Computed values

PET-OMAD-S (machine-learned potential) predicts that Y2MgAl [P4/mmm] has an arithmetic mean of the Voigt and Reuss shear moduli of 25.29 GPa, a VRH Young's modulus of 64.91 GPa, an elastic modulus C11 of 65.66 GPa, an elastic modulus C12 of 40.07 GPa, an elastic modulus C13 of 45.12 GPa and an elastic modulus C33 of 57.62 GPa.